Simulation summary

Compound  Space group  Theory  Remark  Formation energy [eV/atom]
Zr2IrPt3Si4  P-4m2  DFT-r2SCAN  -  -1.02
RuAgP  F-43m  DFT-PBEsol  -  0.05
Pt2Ni  Cmcm  BLYP  doubtful: it includes the strain energy of another functional's geometry  0.03
RhCo  Pm-3m  MACE-MPA-0 (machine-learned potential)  -  0.18